DFT results

## TlK₂AsI₆ in R3
PBEsol results
effective mass of electrons: 0.28 m_0

## Cs₂B₂ZrO₆ in R3̄m
PBEsol results
remark: doubtful: it relaxed to a cell whose proportions differ from the given one's by over 8%
effective mass of electrons: 0.99 m_0

## TaBiS₄ in I4₁/a
GAM results
effective mass of electrons: 0.54 m_0

## Cs₄H₃Br in Pmmm
r2SCAN results
remark: doubtful
effective mass of electrons: 0.64 m_0

## Ga₂SeS₄ in C2/m
HSE06+D3(BJ) results
effective mass of electrons: 0.31 m_0

## Pb₂BaO₃ in C2/c
AM05 results
effective mass of electrons: 0.70 m_0

## NaCs₃Te in Pm3̄m
r2SCAN results
effective mass of electrons: 0.32 m_0

## AlNaH₄ in Cmcm
r2SCAN results
effective mass of electrons: 0.84 m_0

## InVPF₆ in P3
LDA results
remark: doubtful
effective mass of electrons: 1.82 m_0

## BaBi2O4 in R-3m
rMGGAC results
effective mass of electrons: 1.63 m_0

## AgLi₅Sb₂O₈ in P4̄
AM05 results
effective mass of electrons: 0.44 m_0

## Al₅GaP₅As in Cm
mBJ results
remark: doubtful
effective mass of electrons: 0.38 m_0